Simulation summary

Pt₂In₃Sn (R3m)
functional: DFT (PBE)
heat of formation: -0.48 eV per atom

P₂TeO₈ (Pnnm), started as Pnnm
functional: r2SCAN meta-GGA
remark: doubtful: it includes the strain energy of another functional's geometry
heat of formation: -1.69 eV per atom

Hf₃Cu₄As₂ (P6̄2m)
functional: DFT-LDA
heat of formation: -0.53 eV per atom

LaLuAl₂O₆ (P4/mmm)
functional: SevenNet-0 (machine-learned potential)
heat of formation: -3.25 eV per atom

Ca2TaSnO6 (P4/mmm)
functional: LAK
remark: doubtful: it includes the strain energy of another functional's geometry
heat of formation: -2.66 eV per atom

Li2TiO3 (C2/m), C2/m order with 39% unlike pairs
functional: SevenNet-l3i5 (machine-learned potential)
heat of formation: -2.42 eV per atom
lab value: Li2TiO3 (A): formation enthalpy -1670.7 kJ/mol (298 K)

Cd₃Zn₃S₅Se (P3m1)
functional: DFT-LDA
remark: doubtful: it includes the strain energy of another functional's geometry
heat of formation: -0.71 eV per atom

Hf₂TaNbN₄ (P3m1), P3m1 order with 10% unlike pairs
functional: TPSS
remark: doubtful: it includes the strain energy of another functional's geometry
heat of formation: -1.43 eV per atom

SrCuP (P6₃/mmc)
functional: DFT (PBEsol)
heat of formation: -0.86 eV per atom

Ti2Pt2GeSi (Pmn21)
functional: DFT (PBE)
heat of formation: -0.90 eV per atom

CdTe (P63/mmc)
functional: PET-MAD-S 1.6 (machine-learned potential)
heat of formation: -0.45 eV per atom
lab value: CdTe (F-43m): formation enthalpy -92.5 kJ/mol, or -0.479 eV/atom (single crystal, 298 K)

Na₆PbO₅ (I4mm)
functional: MACE-MPA-0 (machine-learned potential)
heat of formation: -1.40 eV per atom

In₂GaSb₂As (P3m1)
functional: DFT (PBEsol)
heat of formation: -0.10 eV per atom

sodium lanthanum titanate (P4/mmm)
functional: DFT (PBE)
heat of formation: -3.02 eV per atom

Cu₂AuSn (Fm3̄m)
functional: optB86b-vdW
remark: doubtful: it includes the strain energy of another functional's geometry
heat of formation: 0.00 eV per atom

lead zirconate titanate 50/50 (I4mm)
functional: r2SCAN+rVV10
heat of formation: -2.68 eV per atom